Simulation summary

compound  case  theory  remark  result
half-monolayer (2×1) phase of O in triply coordinated sites on Mo(110)  S atom (in C4H9S; bonded to C, and to 3 Mo of the surface) of reacted BuSH (split into C4H9S (on Mo) and H (on Mo)), adsorption density 0.89 nm⁻²  PBEsol ΔSCF on r²SCAN+rVV10 geometries  not checked against measurements; other products may be lower  core-level S 2p3/2 binding-energy shift (relative to S bonded to H and C in gaseous BuSH, after adding the adsorbate-free surface's work function) -1.50 eV
AlN(10-10), with one NH2 on each top Al and one H on each top N  S atom (in SH, which has no bond to the surface; bonded to H; accepting 5 H bonds from N) of reacted H2S (split into SH (with no bond to the surface) and H (on N)), coverage 1.08 per nm²  PBEsol ΔSCF on r²SCAN+rVV10 geometries  not checked against measurements; other products may be lower  S 2p3/2 binding energy shift relative to S bonded to 2 H in gas-phase H₂S -5.29 eV
bare, unpassivated (100) TiN  S atom (bonded to H and C, and to Ti of the surface) of intact adsorbed BuSH, adsorption density 0.86 nm⁻²  r²SCAN ΔSCF on r²SCAN+rVV10 geometries  not checked against measurements  core-level S 2p3/2 binding-energy shift (relative to S bonded to H and C in gaseous BuSH, after adding the adsorbate-free surface's work function) -1.94 eV; initial-state part of the S 2p3/2 shift (relative to S bonded to H and C in gaseous BuSH, after adding the adsorbate-free surface's work function) 1.00 eV; final-state (screening) part of the S 2p3/2 shift (relative to S bonded to H and C in gaseous BuSH, after adding the adsorbate-free surface's work function) -2.94 eV
bare Si(100), with buckled dimers (p(2×2))  S atom (bonded to 2 Si of the surface) of adsorbed atomic S, coverage 0.85 per nm²  HSE06 ΔSCF on r²SCAN+rVV10 geometries  not checked against measurements  S 2p3/2 binding energy shift relative to S bonded to 2 H in gas-phase H₂S -3.65 eV